Simulation summary

Crystal, Symmetry, Theory, Result
CaCu2In, "Fm-3m, No. 225", r2SCAN, ratio of the second-greatest to the greatest of the three principal plasma energies 1; share of sunlight that a flat surface absorbs 26 %; transmittance of daylight through a film 200 nm thick 0.00 %; plasmonic quality −ε1/ε2 at 555 nm 1.58; reflectance at 555 nm 75 %; contrast of the reflectance between polarisations at 555 nm 0 points
TaCo2B3, "Pnma, No. 62", r2SCAN, ratio of the second-greatest to the greatest of the three principal plasma energies 1; share of sunlight that a flat surface absorbs 43 %; transmittance of daylight through a film 10 nm thick 22 %; plasmonic quality −ε1/ε2 at 633 nm 0.00; reflectance at 633 nm 54 %; contrast of the reflectance between polarisations at 633 nm 6 points
YTaGe, P4/nmm, r²SCAN+rVV10, ratio of the second-greatest to the greatest of the three principal plasma energies 1; share of sunlight that a flat surface absorbs 51 %; transmittance of daylight through a film 10 nm thick 26 %; plasmonic quality −ε1/ε2 at 633 nm 0.00; reflectance at 633 nm 49 %; contrast of the reflectance between polarisations at 633 nm 1 points
ZnSiBi2, "P-4m2, No. 115", r²SCAN+rVV10, ratio of the second-greatest to the greatest of the three principal plasma energies 1; share of sunlight that a flat surface absorbs 58 %; transmittance of daylight through a film 10 nm thick 32 %; plasmonic quality −ε1/ε2 at 633 nm 0.00; reflectance at 633 nm 37 %; contrast of the reflectance between polarisations at 633 nm 2 points